ScCo4Zn in F-43m, ε = +4.5% along [111], all other strain components zero | PET-OMat-S (machine-learned potential) (remark: without LO-TO splitting) | ω_max(Γ) 316 cm⁻¹